DFT results

Al_Ni substitutional defect at the Σ7 (321)[-111] symmetric tilt GB in NiAl (CsCl type), substituting for Ni 1.2 Å from the boundary plane, one antisite atom per 0.92 nm²; r²SCAN (remark: not checked against measurements); solute segregation energy, referenced to a substitutional site in bulk NiAl (negative values favour segregation): -0.47 eV
substitutional S on Ni sites at the NiAl(110)/O-terminated α-quartz SiO2(0001) coincidence interface, substituting for Ni 1.6 Å from the interface plane, one solute atom per 1.74 nm², matched at 15:8 surface cells, rotated by 30°, SiO2 strained by 2.9% and 0.8%; r²SCAN (remark: not checked against measurements; an idealized interface, with no sites tried inside the SiO2; the partner has distorted); solute segregation energy, referenced to a substitutional site in bulk NiAl (negative values favour segregation): -3.81 eV